Simulation summary

third intermediate in the aqueous cleavage of the Ge-N bond of GeF3-NHGe(OH)3 (a cluster model of the oxidised surface of a nitride of Ge) by H3PO4, 3 further explicit waters, etchant at 1 mol/L, associative path; at this point: adduct | ωB97M-V/SMD//B3LYP-D4 | Wiberg index of the scissile Ge–N bond to the leaving group 0.49 | IAO charge on the central Ge atom 1.81 e | IAO charge on the leaving N -0.88 e